Simulation summary

We ran ωB97X-D3(BJ) on the reactant-side complex (gas-phase protolysis, Ga(CH3)2(NH2) + NH3 → Ga(CH3)(NH2)2 + CH4) (singlet spin state) and found that its Ga–C distance (bond broken in the reaction) is 1.98 Å, its Mayer bond order of the reaction's scissile Ga–C bond is 1.04, its H–N distance (bond broken in the reaction) is 1.01 Å, its Mayer bond order of the reaction's scissile H–N bond is 0.97, its Ga–N separation for the bond created by the reaction is 2.18 Å and its gallium-nitrogen bond order from Mayer analysis for the bond that the reaction forms is 0.37. We ran ωB97X-D3(BJ) on the metathesis reaction Ga(CH3)3 + GeH4 → GaH(CH3)2 + GeH3CH3 in the gas phase and found that its length of the reacting Ga–C bond in the first reactant is 1.97 Å, its Mayer bond order of the first reactant's reacting gallium–carbon bond is 1.03, its Hirshfeld charge q_Ga in reactant 1 is 0.52 e, its length of the reacting Ge–H bond in the second reactant is 1.53 Å, its Mayer bond order (MBO) of the reactive Ge–H bond in the second reactant is 0.96 and its Hirshfeld charge at the Ge center of the second reactant is 0.24 e.